formula  symmetry  system  method  remark  result
an extra Na atom in hydrogenated amorphous silicon, with 10% H  -  charge +1, Fermi level at mid-gap, mean over cells' lowest sites  r2SCAN meta-GGA  not checked against measurements; a learned potential made the glass; the glass settled further in some cells  solution energy (against bulk Na) -1.04 eV; solution energy (against a free Na atom) -2.12 eV
clean Mo(110) surface  -  reaction MoOF4 → MoOF3* + F* at a full inhibitor layer of butanethiol (bound by BuSH → C4H9S* + ½ H2; 5.9 per nm²), less one molecule per cell,, 1.54 nm² cell  rev-vdW-DF2//r2SCAN+rVV10  not checked against measurements; the inhibitors move aside, over an unknown barrier; the top may be a constrained point on the way into the layer  transition-state energy (relative to the separated reactants) -0.76 eV
hydroxylated ($\bar{1}$11) face of monoclinic-phase HfO$_2$ bearing 2.3 terminal and 2.3 bridging OH groups per square nanometer  -  O atom (bonded to H and C; accepting an H bond from O) of intact adsorbed hexafluoroacetylacetone (enol), coverage 0.76 per nm²  PBEsol ΔSCF on r2SCAN+rVV10 geometries  not checked against measurements; at best metastable, as a reacted form is lower; a bond of the surface opens  core-level O 1s binding-energy shift (relative to O bonded to H and C in gaseous Hhfac) -1.67 eV
acetone adsorbed on TiN(111), with a full layer of O in the places of the next N  -  coverage 1.08 per nm², intact  r2SCAN+rVV10  not checked against measurements; an idealized termination; a bond of the surface opens  adsorption energy (negative if bound) -0.75 eV
amorphous InGaZnO4  -  O atom (bonded to 1 In and 2 Ga; 3.13 Å from the defect) at an O vacancy (charge +2; the missing O was bonded to 2 Ga and 1 Zn; nearest metals Ga at 1.6 Å, Zn at 1.9 Å, Zn at 2.5 Å, Ga at 2.8 Å and Zn at 3.1 Å)  LAK on r2SCAN geometries  such values missed their lab check; a learned potential made the glass; includes a lasting rearrangement of the glass  quadrupole coupling C_Q of ¹⁷O 5.09 MHz
adsorbed SiF$_4$ on a fluorinated wz-ZnO (10$\bar{1}$0) surface carrying 11.9 F atoms per nm²  -  coverage 0.75 per nm², intact  r2SCAN+rVV10  distant slab atoms move, so it may depend on the cell's size; the surface is metastable, as it has a lower form; a bond of the surface opens  shortest bond from adsorbate F to surface Zn 2.12 Å; shortest bond from adsorbate Si to surface O 1.66 Å; largest change in Si-F bond length on adsorption 0.196 Å
Langmuir–Hinshelwood reaction of H$_2$O* with O* giving 2 OH* on Al/Rh-terminated RhAl(110)  -  -  optB88-vdW//rev-vdW-DF2  the same calculation in rev-vdW-DF2 missed its lab check  activation barrier from the separately adsorbed reactants 0.33 eV
non-crystalline In–Ga–Zn oxide with [In]:[Ga]:[Zn] = 10:1:1  -  defect-free  LAK on r2SCAN geometries  such values missed their lab check; a learned potential made the glass  mean size of the quadrupole coupling C_Q of ¹⁷O (mean over 4 quenched samples) 2.84 MHz; mean size of the quadrupole coupling C_Q of ¹⁷O (lowest of 4 quenched samples) 2.76 MHz; mean size of the quadrupole coupling C_Q of ¹⁷O (highest of 4 quenched samples) 2.94 MHz; scatter (1σ) of the mean size of the quadrupole coupling C_Q of ¹⁷O (over 4 quenched samples) 0.08 MHz; mean size of the quadrupole coupling C_Q of ⁶⁷Zn (mean over 4 quenched samples) 21.7 MHz; mean size of the quadrupole coupling C_Q of ⁶⁷Zn (lowest of 4 quenched samples) 16.2 MHz
polar o-ZrO$_2$ with 3.12% of the cations replaced by Ca and 1.56% of the O sites left vacant as compensation  -  (111) film at -3% biaxial strain, one quasi-random Zr31CaO63 cell, single domain, axis 1 the long one and 3 along the polarization as counted from fluorite  GGA-PBEsol  not checked against measurements  elastic constant C44 78 GPa; elastic constant C55 78 GPa; elastic constant C66 111 GPa
Al$_3$Sc  Pm$\bar{3}$m, cubic  boron trapped by the aluminum vacancy, B next to 4 Al and 4 Sc, including the vacancy's formation, B taken from α-rhombohedral B, removed Al referred to the pure element  r2SCAN meta-GGA  not checked against measurements  solution energy (without zero-point energy) 2.31 eV
a single Ir adatom at an A step (with a square microfacet), with Cu in every second site of its edge, of Ir(111)  -  -  transition-state theory on r2SCAN+rVV10  this method missed its lab check on barriers; the added element's arrangement is assumed  rate per path of hopping on the terrace (25 °C) 4900 s⁻¹; rate per path of hopping on the terrace (100 °C) 290000 s⁻¹; rate per path of hopping on the terrace (250 °C) 3e+07 s⁻¹; rate per path of hopping on the terrace (400 °C) 3.9e+08 s⁻¹
gaseous SnH2(CO)  -  name: carbonyldihydridotin  binary-encounter-Bethe (BEB) theory on Hartree-Fock orbitals with an ωB97M-V threshold  not checked against measurements  total electron-impact ionization cross section at 10 eV 0.476 Å²; total electron-impact ionization cross section at 12 eV 1.25 Å²; total electron-impact ionization cross section at 15 eV 2.47 Å²; total electron-impact ionization cross section at 20 eV 4.16 Å²; total electron-impact ionization cross section at 30 eV 6.41 Å²; total electron-impact ionization cross section at 50 eV 7.76 Å²